Formula & Case & Theory & Remark & per-cell infrared absorption intensity for light polarized normal to the surface [km/mol] \\
\hline
α-cristobalite SiO2(101) with 4.9 single silanols per nm² & band of the Mo-N stretch of NH bonded to Mo and N (one mode per cell) at the reacting site after the step O-MoCl4* + N2H4 → O-MoCl3(NHNH2)* + HCl (earlier: MoCl5 binds at O-H and loses Cl as HCl), 1.6 nm² cell & rev-vdW-DF2 & not checked against measurements; the product may have lower forms & 0.0 \\
fully passivated Si(100)-2×1 with one NH$_{2}$ on each dimer atom along one side of the row and one H on each along the other & band of the scissor of NH2 bonded to Si (4 modes per cell) at the reacting site before the step N-H* + MoO2Cl2 → N-MoO2Cl* + HCl, supercell cross-section 1.2 nm² & DFT (PBEsol) & not checked against measurements & 37 \\